At the DFT-r2SCAN level, OsNb2Sb7 (I4/mmm) shows a magnetic moment of 0.00 μB/atom.